DFT results

crystal; space group; method; magnetic moment [μB per atom]
rhombohedral TiMo4; #166; r²SCAN; 0.00